Computed values

[HSE06] alpha-Si3N4 in P31c, K on Si's site, on the 6c site with 4 N neighbours at a mean 1.74 Å (remark: this charge state isn't settled): distance from the K atom to its nearest neighbour, N (charge +1) = 2.52 Å, displacement of the K atom from the lattice site (charge +1) = 2.92 Å, distance from the K atom to its nearest neighbour, N (charge 0) = 2.49 Å, displacement of the K atom from the lattice site (charge 0) = 2.39 Å, distance from the K atom to its nearest neighbour, N (charge -1) = 2.51 Å, displacement of the K atom from the lattice site (charge -1) = 2.30 Å